According to ωB97M-V/C-PCM//B3LYP-D4, the wet-etch step in which H3PO4 in water breaks the Al-As bond of the AlAs cluster model Al(OH)2(H2O)-AsH2 (plus 3 explicit H2O, etchant conc. 1 M, route beginning with attachment of the incoming group to the metal) (remark: this method missed its lab check; the metal has fewer neighbors than in many solids, so may react far more easily than its film; the metal may hold too few waters; ωB97M-V's barriers on metals are below measured ones) has a Gibbs energy barrier at 25 °C (largest rise from the reactants or any minimum reached first) of 56.4 kJ/mol and a log10 of the Eyring rate per bond in s⁻¹ (25 °C, 1 mol/L of etchant) of 2.9.
According to LAK on r²SCAN geometries, an In atom (bonded to 5 O; 3.19 Å from the defect) at an O vacancy holding two H (charge +2; as one H on metal and a hydroxyl; the missing O was bonded to 3 In; nearest metals In at 2.1 Å, In at 2.1 Å, In at 2.2 Å, In at 3.0 Å and In at 3.5 Å) in amorphous mixed oxide of indium, gallium and zinc in the atomic proportions 4:1:1 (remark: such values missed their lab check, which had only other elements; a learned potential made the glass; the structure isn't a minimum in HSE06) has a quadrupole coupling C_Q of ¹¹⁵In of 237 MHz.
According to r²SCAN + T-matrix and Boltzmann transport, Ir_Ga in zinc-blende gallium monoarsenide in No. 216 (net charge: +1, unpaired electrons: 1, free-carrier scattering omitted) (remark: this method missed its lab check on dopants that give free carriers; the defect's scattering is probably a little low; leaves out scattering by the defect's spin or reorientation; rough, as its electronic state depends on the k-points) has a lattice thermal conductivity at 300 K (1e17 defects/cm³) of 42.2 W/(m K), a lattice thermal conductivity at 300 K (1e18 defects/cm³) of 40.0 W/(m K), a lattice thermal conductivity at 300 K (1e19 defects/cm³) of 31.6 W/(m K), a lattice thermal conductivity at 300 K (1e20 defects/cm³) of 16.2 W/(m K) and a lattice thermal conductivity at 300 K (1e21 defects/cm³) of 4.99 W/(m K).
At the DLPNO-CCSD(T)/CBS//B3LYP-D4 plus ωB97M-V/SMD solvation level, the aqueous-phase reaction SiH3-SiH3 + HF2⁻ (Si–Si cleavage, Si cluster model) (1 extra explicit H2O, 1 M etchant, associative mechanism) (remark: this method missed its lab check; in ωB97M-V/SMD it lies below a neighboring minimum, so is no barrier from that side; the vibrations don't confirm a saddle; with so few waters the separated reactants lie too high, so the etchant seems too reactive) shows a Gibbs energy of the first transition state relative to the separated reactants (Si-F forms, 25 °C) of 68.0 kJ/mol.
At the r²SCAN level, a Ga atom (neighbours O at 1.82, 1.84, 1.90 and 1.94 Å; nearest metal Zn at 2.84 Å; 3.3 Å from the defect) at interstitial H (charge +1; as a hydroxyl; nearest metals Ga at 2.3 Å, Ga at 2.6 Å, Ga at 2.7 Å, Ga at 3.1 Å and Ga at 3.3 Å) in amorphous ternary oxide containing gallium and zinc in a mole ratio of 2 to 1 (remark: such values missed their lab check; a learned potential made the glass; includes a lasting rearrangement of the glass) shows a quadrupole coupling C_Q of ⁷¹Ga of 24.8 MHz and a field-gradient asymmetry η of 0.83.
According to LAK on r²SCAN geometries, a Ga atom (neighbours O at 1.83, 1.89 and 1.94 Å; H at 1.52 Å; nearest metal Ga at 3.11 Å; 1.52 Å from the defect) at an O vacancy holding one H (charge -1; as H on metal; the missing O was bonded to 1 In and 2 Ga; nearest metals In at 1.7 Å, Ga at 1.9 Å, Ga at 1.9 Å, Ga at 3.2 Å and Ga at 3.6 Å) in amorphous mixed oxide of indium, gallium and zinc in the atomic proportions 1:4:1 (remark: such values missed their lab check; a learned potential made the glass; metals trap two of the electrons, and in HSE06 such forms are almost never as stable as charge +1) has a quadrupole coupling C_Q of ⁷¹Ga of -26.2 MHz and a field-gradient asymmetry η of 0.46.
At the r²SCAN level, an O atom (bonded to 2 In and 1 Zn; 2.73 Å from the defect) at interstitial H (charge +1; as a hydroxyl; nearest metals Zn at 2.5 Å, In at 2.6 Å, In at 2.6 Å, In at 3.0 Å and Zn at 3.2 Å) in amorphous ternary oxide containing indium and zinc in a mole ratio of 5 to 1 (remark: such values missed their lab check; a learned potential made the glass) shows a quadrupole coupling C_Q of ¹⁷O of 5.07 MHz and a field-gradient asymmetry η of 0.15.
At the rev-vdW-DF2//r²SCAN+rVV10 level, Ru(EtCp)2 adsorbed on bare MgO(100) (coverage 0.71 per nm², intact) (remark: not checked against measurements) shows an adsorption energy (negative if bound) of -0.65 eV.
At the r²SCAN level, Si on Hf's site near the interface of Hf0.5Zr0.5O2/SiO2 on Si(001) (within the amorphous Hf0.5Zr0.5O2 layer, at a distance of 0.9 Å from its first boundary with SiO2 (interface 2), site with 6 nearest-neighbor O) (remark: one site in one model; one charge is only metastable; the glass itself may hold the carrier; not converged with the cell's size; the same calculation in HSE06 missed its lab check) shows a transition level above valence band of Si (0/-1) of 1.68 eV.
According to HSE06 on r²SCAN geometries, an O atom (bonded to 2 Ga and 1 Zn at 1.84 to 2.02 Å) in amorphous ternary oxide containing gallium and zinc in a mole ratio of 5 to 1 (quenched, defect-free, sample ID 8) (remark: such values missed their lab check; a learned potential made the glass) has a quadrupole coupling C_Q of ¹⁷O of 5.15 MHz.
According to r²SCAN, interstitial H (charge -1; with two electrons trapped on metals) in amorphous mixed oxide of indium, gallium and zinc in the atomic proportions 1:2:1 (remark: not checked against measurements; a learned potential made the glass; with the core hole its sign may differ; some sites may ionize in a larger cell; most sites include a lasting rearrangement of the glass; most sites are probably less stable than at charge +1) has a scatter (1σ) of the initial-state O 1s binding-energy shift (among 33 sites, each averaged over the O other than a hydroxyl's within 4 Å of the defect, relative to the same atoms without it) of 0.11 eV.
At the HSE06 (partly with r²SCAN force constants) + T-matrix and Boltzmann transport level, Au_In in zinc-blende indium monoarsenide (neutral defect with 2 unpaired electrons) (remark: the same calculation in r2SCAN missed its lab check; leaves out scattering by the defect's spin or reorientation; from a small supercell, whose images affect the defect strongly) shows a threshold defect concentration (lowering the lattice thermal conductivity at 300 K by 10%) of 1.2e+18 cm⁻³ and a threshold defect concentration (lowering the lattice thermal conductivity at 300 K by 50%) of 2.9e+19 cm⁻³.
According to rev-vdW-DF2//r²SCAN+rVV10, the ligand transfer F* + Ga(NMe2)3 → NMe2* + GaF(NMe2)2, which hands NMe2 to a top Si atom (originally bonded to 3 O and 1 F) on amorphous SiO2 with 4.1 F per nm² (1.45 nm² cell) (remark: r2SCAN+rVV10 missed its lab check on barriers; a lower path may exist; one patch of a glass that a learned potential made; the saddle may be that of another motion; the surface is metastable, as it has a lower form) has an activation barrier (from the adsorbed state) of 0.53 eV, a transition-state energy (relative to the separated reactants) of -0.11 eV and a reverse barrier (from the adsorbed state) of 0.88 eV.
According to HSE06 on r²SCAN+rVV10 geometries, Mg-doped layered hexagonal ZnS (4.17% of cation sites, layers held flat) (relaxed lattice parameters and positions (zero stress), one Zn46Mg2S48 SQS, no configurational averaging) (remark: not checked against measurements) has a highest filled level relative to the wurtzite phase's (aligned at the anions) of 0.11 eV and a lowest empty level relative to the wurtzite phase's (aligned at the anions) of -0.79 eV.
At the ωB97M-V//r²SCAN+rVV10 level, the reaction Zr(THF)* + 4 F* → Zr vacancy + ZrF4(THF)(g) at a top Zr atom (originally bonded to 6 F; already out on the surface, 6.4 Å from its lattice site) on fluorinated monoclinic ZrO2(-111), with 18.0 F per nm² (in a rebuilt form of the surface, 1.33 nm² cell) (remark: not checked against measurements; includes a rearrangement of the surface; the surface has many rebuilt forms, and lower ones may exist; the surface is metastable, as it has a lower form) shows a desorption energy of the etch product of 3.18 eV.
At the r²SCAN ΔSCF on r²SCAN+rVV10 geometries level, a surface Si atom (bonded to 3 Si, and to F of the adsorbate; 1.3 Å below the adsorbate-free surface's top heavy atom) beside reacted F2 (split into 2 × F (on Si)) on Si(111), with one Cl on each top Si atom (coverage 0.87 per nm²) (remark: other products may be lower) shows a core-level Si 2p3/2 binding energy (from the vacuum level of the adsorbate-free surface, calibrated to one measured line) of 105.81 eV, a core-level Si 2p3/2 binding-energy shift (relative to the substrate's own line) of 0.75 eV, an initial-state part of the Si 2p3/2 shift (relative to the substrate's own line) of 0.22 eV and a final-state (screening) part of the Si 2p3/2 shift (relative to the substrate's own line) of 0.53 eV.